Relaxed structures from a DFT study of these cases:
- MoO2Cl2 adsorbed on a full inhibitor layer of isopropanol (bound by iPrOH → C3H7O* + ½ H2; 5.0 per nm²) on bare TiN(100)
- the reaction MoO2Cl2 → MoO2Cl* + Cl* at a full inhibitor layer of isopropanol (bound by iPrOH → C3H7O* + ½ H2; 5.0 per nm²) on bare TiN(100)
- the reaction [C3H7O]* + MoO2Cl2 → Cl* + [C3H7O]MoO2Cl at a full inhibitor layer of isopropanol (bound by iPrOH → C3H7O* + ½ H2; 5.0 per nm²) on bare TiN(100)
- MoO2Cl2 adsorbed on a full inhibitor layer of isopropanol (bound by iPrOH → C3H7O* + ½ H2; 5.0 per nm²), less one molecule per cell, on bare TiN(100)
- the reaction [C3H7O]* + MoO2Cl2 → Cl* + [C3H7O]MoO2Cl at a full inhibitor layer of isopropanol (bound by iPrOH → C3H7O* + ½ H2; 5.0 per nm²), less one molecule per cell, on bare TiN(100)
- the reaction MoO2Cl2 → MoO2Cl2* (between the inhibitors) at a full inhibitor layer of isopropanol (bound by iPrOH → C3H7O* + ½ H2; 5.0 per nm²), less one molecule per cell, on bare TiN(100)

They can include metastable forms and reference structures, such as a clean host or a free molecule. Learned potentials proposed many of the starting structures, and made any amorphous part.

A slab (C24Cl2H56MoN80O10Ti80, net moment 0.8 μB), relaxed in r2SCAN+rVV10 with the first 80 atoms held:
253
Lattice="13.3585 0 0 0 13.3585 0 0 0 27.5" pbc="T T F"
N 0 0 6
N 6.679 0 6
Ti 4.676 0.668 6
Ti 11.355 0.668 6
N 2.672 1.336 6
N 9.351 1.336 6
Ti 0.668 2.004 6
Ti 7.347 2.004 6
N 5.343 2.672 6
N 12.023 2.672 6
Ti 3.34 3.34 6
Ti 10.019 3.34 6
N 1.336 4.008 6
N 8.015 4.008 6
Ti 6.011 4.676 6
Ti 12.691 4.676 6
N 4.008 5.343 6
N 10.687 5.343 6
Ti 2.004 6.011 6
Ti 8.683 6.011 6
N 0 6.679 6
N 6.679 6.679 6
Ti 4.676 7.347 6
Ti 11.355 7.347 6
N 2.672 8.015 6
N 9.351 8.015 6
Ti 0.668 8.683 6
Ti 7.347 8.683 6
N 5.343 9.351 6
N 12.023 9.351 6
Ti 3.34 10.019 6
Ti 10.019 10.019 6
N 1.336 10.687 6
N 8.015 10.687 6
Ti 6.011 11.355 6
Ti 12.691 11.355 6
N 4.008 12.023 6
N 10.687 12.023 6
Ti 2.004 12.691 6
Ti 8.683 12.691 6
Ti 0 0 8.112
Ti 6.679 0 8.112
N 4.676 0.668 8.112
N 11.355 0.668 8.112
Ti 2.672 1.336 8.112
Ti 9.351 1.336 8.112
N 0.668 2.004 8.112
N 7.347 2.004 8.112
Ti 5.343 2.672 8.112
Ti 12.023 2.672 8.112
N 3.34 3.34 8.112
N 10.019 3.34 8.112
Ti 1.336 4.008 8.112
Ti 8.015 4.008 8.112
N 6.011 4.676 8.112
N 12.691 4.676 8.112
Ti 4.008 5.343 8.112
Ti 10.687 5.343 8.112
N 2.004 6.011 8.112
N 8.683 6.011 8.112
Ti 0 6.679 8.112
Ti 6.679 6.679 8.112
N 4.676 7.347 8.112
N 11.355 7.347 8.112
Ti 2.672 8.015 8.112
Ti 9.351 8.015 8.112
N 0.668 8.683 8.112
N 7.347 8.683 8.112
Ti 5.343 9.351 8.112
Ti 12.023 9.351 8.112
N 3.34 10.019 8.112
N 10.019 10.019 8.112
Ti 1.336 10.687 8.112
Ti 8.015 10.687 8.112
N 6.011 11.355 8.112
N 12.691 11.355 8.112
Ti 4.008 12.023 8.112
Ti 10.687 12.023 8.112
N 2.004 12.691 8.112
N 8.683 12.691 8.112
N -0.001 0.004 10.239
Ti 4.678 0.686 10.229
Ti 11.316 0.68 10.209
N 2.672 1.336 10.227
Ti 0.687 2.045 10.209
Ti 7.353 2.008 10.227
N 12.026 2.675 10.229
Ti 3.346 3.349 10.238
Ti 10.023 3.345 10.231
N 8.013 4.01 10.237
Ti 6 4.687 10.237
Ti 12.688 4.688 10.239
N 4.007 5.357 10.244
Ti 8.689 6.006 10.227
N 0.011 6.682 10.243
Ti 11.37 7.333 10.235
N 9.348 8.012 10.234
Ti 7.31 8.648 10.206
Ti 0.659 8.695 10.246
Ti 3.344 9.997 10.245
Ti 10.05 10.005 10.208
N 1.34 10.686 10.243
N 8.016 10.685 10.233
Ti 5.968 11.34 10.213
Ti 12.688 11.322 10.207
N 10.685 12.023 10.22
Ti 2.035 12.667 10.216
Ti 8.688 12.725 10.207
N 6.674 13.355 10.233
N 9.345 1.347 10.261
N 5.346 2.675 10.264
N 1.34 4.018 10.269
N 10.689 5.343 10.265
Ti 2.01 6.012 10.264
N 6.678 6.671 10.266
Ti 4.684 7.366 10.251
N 2.668 8.017 10.296
N 5.342 9.349 10.277
N 12.023 9.34 10.262
N 4.005 12.02 10.268
Ti 0.004 0.011 12.201
Ti 6.686 0.003 12.212
Ti 2.669 1.329 12.224
Ti 12.018 2.671 12.21
Ti 8.019 4.001 12.218
Ti 9.349 8.003 12.206
Ti 8.03 10.698 12.201
Ti 10.688 12.026 12.197
N 4.676 0.65 12.325
N 11.359 0.667 12.31
N 0.654 1.989 12.313
N 7.36 2 12.328
N 3.349 3.335 12.33
N 10.021 3.34 12.335
N 6.017 4.664 12.312
N 12.7 4.67 12.339
Ti 4.002 5.348 12.255
N 2.015 6.019 12.343
N 8.679 6.009 12.333
Ti 0.02 6.677 12.256
N 11.348 7.334 12.33
N 0.643 8.697 12.324
N 7.385 8.667 12.286
N 3.338 10.01 12.305
N 10.005 10.019 12.325
Ti 1.267 10.722 12.304
N 6.035 11.384 12.271
N 12.657 11.377 12.292
N 1.992 12.713 12.303
N 8.681 12.68 12.344
N 4.675 7.367 12.355
Ti 2.675 8.109 12.526
Ti 5.41 9.354 12.523
Ti 3.995 12.007 12.484
Ti 9.363 1.321 12.607
Ti 5.341 2.662 12.577
Ti 1.334 3.964 12.596
Ti 10.691 5.345 12.635
Ti 6.693 6.653 12.64
Ti 11.988 9.356 12.593
O 5.814 9.595 14.314
H 7.767 10.258 14.256
O 9.472 1.214 14.429
O 5.407 2.544 14.375
O 1.437 3.809 14.404
O 10.652 5.269 14.427
H 3.727 5.953 14.41
O 6.549 6.571 14.444
O 11.832 9.391 14.396
O 3.901 11.677 14.375
H 2.408 1.074 14.505
H 1.169 6.092 14.47
O 2.534 8.557 14.531
H 0.008 7.495 14.632
H 12.111 0.198 14.697
H 6.21 12.234 14.723
H 4.926 4.65 14.822
Cl 0.913 11.202 14.803
H 6.835 1.201 14.952
H 9.932 9.834 14.952
C 6.895 10.186 14.968
H 0.776 1.432 15.122
C 4.462 5.583 15.143
C 0.793 6.89 15.106
H 9.887 12.701 15.124
H 3.217 3.225 15.199
H 10.038 3.48 15.176
C 1.84 1.592 15.295
H 10.348 7.415 15.335
C 10.061 0.395 15.416
C 6.074 1.853 15.413
C 2.149 3.078 15.39
C 5.531 6.628 15.44
H 5.102 7.634 15.398
C 10.875 9.51 15.423
C 11.561 0.657 15.519
H 11.739 1.733 15.498
C 6.633 11.586 15.488
H 4.542 0.33 15.57
H 12.517 3.87 15.559
C 10.429 4.438 15.551
C 1.906 7.804 15.595
Mo 3.149 10.498 15.562
H 7.424 3.505 15.689
H 7.743 8.346 15.693
H 7.576 12.01 15.84
H 8.543 5.427 15.904
H 11.597 11.476 15.939
H 3.873 5.361 16.034
H 0.326 6.398 15.96
H 2.699 7.207 16.059
C 10.669 8.155 16.068
C 7.405 9.302 16.087
C 5.084 1.03 16.204
H 2.127 1.065 16.205
C 6.762 2.876 16.285
C 11.75 4.209 16.259
H 0.378 9.154 16.331
H 5.93 11.555 16.321
C 11.288 10.562 16.439
H 11.972 0.263 16.451
C 9.402 5.071 16.474
H 11.61 7.807 16.503
O 4.167 9.552 16.517
H 8.229 9.794 16.606
H 8.318 0.492 16.694
H 4.365 1.687 16.698
H 12.095 5.143 16.707
C 1.286 8.678 16.688
C 9.394 0.638 16.759
H 6.001 3.502 16.75
C 1.808 3.609 16.775
H 1.876 4.697 16.8
C 6.097 6.388 16.834
H 6.593 9.14 16.796
H 9.924 8.215 16.863
H 5.594 0.456 16.98
H 6.388 5.351 16.971
H 9.834 5.914 17.012
H 6.964 7.009 17.035
H 9.587 1.662 17.088
H 7.343 2.403 17.075
H 0.798 3.321 17.069
H 11.639 3.471 17.057
H 12.123 10.219 17.052
H 10.449 10.784 17.103
H 9.055 4.342 17.209
H 1.933 9.438 17.151
Cl 2.908 12.103 17.285
H 2.505 3.199 17.51
H 1.041 8.024 17.53
H 9.796 13.312 17.508
H 5.328 6.634 17.571
